When Mg14TiZn in #187 is calculated with r2SCAN, the closest Mg–Zn contact distance is 3.04 Å, the smallest magnesium–magnesium separation d_min is 3.05 Å and the closest Mg–Ti contact distance is 3.09 Å.

We ran r2SCAN on Rh5CuGa4 in #123 and found that its closest Rh–Ga contact distance is 2.51 Å and its closest Rh–Cu contact distance is 2.60 Å.

When Nd6WO12 in R-3 is calculated with r2SCAN, the closest W–O contact distance is 1.95 Å and the closest Nd–O contact distance is 2.30 Å.

We ran r2SCAN on Ba2Cu5F14 in C2/c and found that its closest Cu–F contact distance is 1.86 Å and its closest Ba–F contact distance is 2.64 Å.

When Rb4LiCe3Se8 in #166 is calculated with r2SCAN+rVV10, the closest Ce–Se contact distance is 2.88 Å, the closest Li–Se contact distance is 2.96 Å and the closest Rb–Se contact distance is 3.40 Å.

When Pu2HBr3 in #12 is calculated with r2SCAN+U, the closest Pu–H contact distance is 2.44 Å and the closest Pu–Br contact distance is 2.97 Å.

When SnGe2As4 in #111 is calculated with r2SCAN+rVV10, the closest Ge–As contact distance is 2.48 Å and the closest Sn–As contact distance is 2.62 Å.

We ran r2SCAN on La4CoAg3 in P4/mmm and found that its closest La–Co contact distance is 3.13 Å and its closest La–Ag contact distance is 3.28 Å.

We ran r2SCAN on MnAg5Au6 in #71 and found that its closest Mn–Au contact distance is 2.83 Å, its closest Ag–Au contact distance is 2.86 Å and its smallest silver–silver separation d_min is 2.88 Å.

We ran r2SCAN on LiFePuO6 in #102 and found that its closest Fe–O contact distance is 1.75 Å, its closest Pu–O contact distance is 1.89 Å and its closest Li–O contact distance is 1.97 Å.

We ran r2SCAN on PuZn2P2 in #164 and found that its closest Zn–P contact distance is 2.42 Å and its closest Pu–P contact distance is 2.92 Å.

We ran r2SCAN on YPt5As in #123 and found that its closest Pt–As contact distance is 2.54 Å and its closest Y–Pt contact distance is 2.88 Å.

We ran r2SCAN+rVV10 on CsLaMnS3 in #63 and found that its closest Mn–S contact distance is 2.36 Å, its closest La–S contact distance is 2.88 Å and its closest Cs–S contact distance is 3.57 Å.

We ran r2SCAN on WMn4Ru in #216 and found that its smallest manganese–manganese separation d_min is 2.36 Å, its closest Mn–Ru contact distance is 2.78 Å and its closest W–Mn contact distance is 2.78 Å.

When CaY2In in #123 is calculated with r2SCAN, the closest Ca–Y contact distance is 3.46 Å and the closest Y–In contact distance is 3.46 Å.

We ran r2SCAN on BaAgAuGe2 in #119 and found that its smallest germanium–germanium separation d_min is 2.57 Å, its closest Ag–Ge contact distance is 2.69 Å, its closest Au–Ge contact distance is 2.69 Å and its closest Ba–Ge contact distance is 3.52 Å.

When Tl2PrSmS4 in #10 is calculated with r2SCAN+rVV10, the closest Sm–S contact distance is 2.81 Å, the closest Pr–S contact distance is 2.86 Å and the closest Tl–S contact distance is 3.21 Å.

When Zn3Ga2(SeO3)6 in P21/c is calculated with r2SCAN, the closest Se–O contact distance is 1.69 Å, the closest Ga–O contact distance is 1.91 Å and the closest Zn–O contact distance is 1.99 Å.

When Cd3In2Se6 in #146 is calculated with r2SCAN+rVV10, the closest Cd–Se contact distance is 2.56 Å and the closest In–Se contact distance is 2.61 Å.

We ran r2SCAN+rVV10 on C18H16FNO in P21 and found that its closest C–H contact distance is 1.08 Å, its smallest carbon–carbon separation d_min is 1.34 Å, its closest C–F contact distance is 1.35 Å, its closest C–N contact distance is 1.44 Å and its closest O–N contact distance is 1.44 Å.

We ran r2SCAN on YMg2Pd9 in #166 and found that its smallest palladium–palladium separation d_min is 2.58 Å, its closest Mg–Pd contact distance is 3.02 Å and its closest Y–Pd contact distance is 3.02 Å.

When Bi4Mg(P2O7)4 in #1 is calculated with r2SCAN, the closest P–O contact distance is 1.49 Å, the closest Mg–O contact distance is 1.94 Å and the closest Bi–O contact distance is 2.10 Å.

When ScZrPt4Si2 in Amm2 is calculated with r2SCAN, the closest Pt–Si contact distance is 2.42 Å, the closest Sc–Si contact distance is 2.75 Å and the closest Zr–Si contact distance is 2.75 Å.

When NpSe2Cl2 in C2/m is calculated with r2SCAN+rVV10, the smallest selenium–selenium separation d_min is 2.32 Å and the closest Np–Cl contact distance is 2.71 Å.